Simulation summary

periclase (magnesium oxide), Pt-for-Mg substitution, charge +1, spin 1/2, about D4h symmetry, nucleus: O with 1 Pt at 2.06 Å and 5 Mg at 2.13 to 2.18 Å, 2.06 Å from the atom with the most spin, mean of 4 alike by PBEsol on HSE06 geometries => a_iso(¹⁷O) -8.60 MHz, axial component of the ¹⁷O hyperfine tensor, (A∥ − A_iso)/2 -2.90 MHz, C_Q(¹⁷O) -6.19 MHz, atomic spin population (Voronoi partitioning) 0.014 electrons
theta-alumina, Ga–vacancy complex (Ga_Al–Vac_Al), charge -2, spin 1/2, on the Al site with 4 O at a mean 1.77 Å and the Al site with 4 O at a mean 1.77 Å, about C1 symmetry, nucleus: O with 2 Al at 1.89 to 1.90 Å, with the most spin by r2SCAN on HSE06 geometries (remark: in a test radical the isotropic part was over 25% off the all-electron value) => a_iso(¹⁷O) -102 MHz, axial component of the ¹⁷O hyperfine tensor, (A∥ − A_iso)/2 -129 MHz
HfZrO₄ (HZO) in Pc, monoclinic, La–W complex (La_Hf–W_Hf), polar orthorhombic phase, Hf and Zr in alternate (001) planes, charge -1, spin 1, about C1 symmetry, nucleus: O with 2 Zr at 2.08 to 2.34 Å, 1 W at 2.12 Å, 1 Hf at 2.21 Å and 1 O at 2.39 Å, 2.12 Å from the atom with the most spin by DD-PBE0 on HSE06 geometries => a_iso(¹⁷O) 0.88 MHz, axial component of the ¹⁷O hyperfine tensor, (A∥ − A_iso)/2 2.29 MHz, C_Q(¹⁷O) -2.85 MHz, atomic spin population (Voronoi partitioning) 0.048 electrons
cubic yttrium oxide in Ia-3, cubic, Sb-for-Y substitution, charge -3, spin 1/2, on the Y site with 6 O at a mean 2.28 Å, about C2 symmetry, nucleus: O with 3 Y at 2.20 to 2.23 Å, 3.26 Å from the atom with the most spin, mean of 2 alike by PBEsol on HSE06 geometries (remark: this charge is never the stable one) => a_iso(¹⁷O) -11.5 MHz, axial component of the ¹⁷O hyperfine tensor, (A∥ − A_iso)/2 -3.41 MHz, C_Q(¹⁷O) -0.69 MHz, atomic spin population (Voronoi partitioning) 0.030 electrons
β-gallium oxide, Sn–O complex (Sn_Ga–Oᵢ), charge 0, spin 1/2, on the Ga site with 6 O at a mean 2.00 Å, about C1 symmetry, nucleus: O with 2 Ga at 2.01 to 2.22 Å, 2 O at 2.11 to 2.15 Å and 1 Sn at 2.20 Å, part of the defect and with the most spin by r2SCAN on HSE06 geometries (remark: this charge is never the stable one; in a test radical the isotropic part was over 25% off the all-electron value) => a_iso(¹⁷O) -76.7 MHz, axial component of the ¹⁷O hyperfine tensor, (A∥ − A_iso)/2 -104 MHz
m-zirconia, Ag-for-Zr substitution, charge +2, spin 1/2, about C1 symmetry, nucleus: O with 1 Ag at 2.10 Å and 3 Zr at 2.24 to 2.57 Å, 2.57 Å from the atom with the most spin by hybrid DFT (HSE06) (remark: a lower, rearranged state exists) => a_iso(¹⁷O) -14.2 MHz, axial component of the ¹⁷O hyperfine tensor, (A∥ − A_iso)/2 -10.5 MHz, C_Q(¹⁷O) -7.92 MHz, electric field gradient asymmetry parameter 0.21, atomic spin population (Voronoi partitioning) 0.077 electrons, s contribution to the site's PAW-sphere spin magnetisation 0.002 electrons
monoclinic hafnium oxide in P2₁/c, monoclinic, Ca–S complex (Ca_Hf–S_O), charge -1, spin 1/2, on the O site with 3 Hf at a mean 2.08 Å, about C1 symmetry, nucleus: O with 3 Hf at 2.05 to 2.25 Å and 1 S at 2.35 Å, 2.35 Å from the atom with the most spin by PBEsol on HSE06 geometries (remark: this charge is never the stable one) => a_iso(¹⁷O) -38.4 MHz, axial component of the ¹⁷O hyperfine tensor, (A∥ − A_iso)/2 -40.7 MHz, C_Q(¹⁷O) -2.67 MHz, atomic spin population (Voronoi partitioning) 0.256 electrons
alpha-quartz silica, B–Li complex (B_Si–Liᵢ), charge -1, spin 1/2, about C1 symmetry, nucleus: O with 2 Si at 1.60 to 1.66 Å, 1.66 Å from the atom with the most spin by DD-PBE0 on HSE06 geometries (remark: this charge is never the stable one) => a_iso(¹⁷O) -15.1 MHz, axial component of the ¹⁷O hyperfine tensor, (A∥ − A_iso)/2 -2.00 MHz, C_Q(¹⁷O) -5.59 MHz, atomic spin population (Voronoi partitioning) 0.014 electrons